r2SCAN+rVV10 predicts that a 6-atom Mn cluster on bare InP(110) (unreacted with the surface) (remark: this method missed its lab check; a larger cell may hold a lower, longer shape; rests on an intact structure that is metastable against reacting with the surface; the flat form isn't level) has a relative energy of the upright or heaped isomer with respect to the flat-lying isomer of 0.33 eV. r2SCAN+rVV10 predicts that Mn_5 on β-Si$_3$N$_4$(10-10) (4.5 NH$_2$ nm⁻² and 4.5 NH nm⁻²) (no reaction with the surface) (remark: this method missed its lab check; the flat form isn't level) has a relative energy of the upright or heaped isomer with respect to the flat-lying isomer of -1.19 eV. GGA-PBEsol predicts that niobium cluster (n = 6) on a bare GaAs(110) substrate (no reaction with the surface) (remark: the same calculation in r2SCAN+rVV10 missed its lab check; an atom lies within the surface; a larger cell may hold a lower, longer shape; rests on an intact structure that is metastable against reacting with the surface; the flat form isn't level) has a relative energy of the upright or heaped isomer with respect to the flat-lying isomer of -1.80 eV. GGA-PBEsol predicts that Zn4 cluster on Ta(110) (no reaction with the surface) (remark: the same calculation in r2SCAN+rVV10 missed its lab check) has a relative energy of the upright or heaped isomer with respect to the flat-lying isomer of 0.92 eV.